Calculated properties

1. a C vacancy near the interface of SiO2 on 4H-SiC(11-20), 6.8 Å into the 4H-SiC from interface 2, at a site bonded to 4 Si: TASK (remark: one site in one model; a metastable level in HSE06; the same calculation in HSE06 missed its lab check) position of the 0/-1 charge transition level relative to the valence-band maximum of 4H-SiC 2.64 eV, position of the -1/-2 charge transition level relative to the valence-band maximum of 4H-SiC 2.36 eV